r²SCAN predicts that Br6TiY [#225] has a formation energy from the elements of -1.7 eV atom⁻¹.

GGA-PBEsol predicts that BaCd4GeSi2 [P4/mmm] has an elastic stiffness coefficient c33 of 88.04 GPa, an elastic stiffness coefficient c44 of 36.42 GPa, an isotropic Poisson ratio (VRH) of 0.300, a longitudinal sound velocity vl (polycrystalline) of 3.829 km/s, a polycrystalline transverse sound velocity of 2.046 km/s and a Debye temperature from elastic constants of 239.8 K.

GGA-PBEsol gives FeGa5La [#123] (remark: not the ground state; doubtful) an average DOS within approximately ±0.2 eV of the Fermi level of 0.486 states/eV per atom.

GFN1-xTB (tight binding) predicts that anatase O2Ti (under biaxial strain of -2% in the (001) plane) has an E_strained − E_unstrained of 5.622 meV atom⁻¹ and a ⟨σ∥⟩ (tension positive) of -4.383 GPa.